r2SCAN+rVV10 run on AlInAs2 in P-4m2 finished: calculated fundamental gap including SOC = 1.11 eV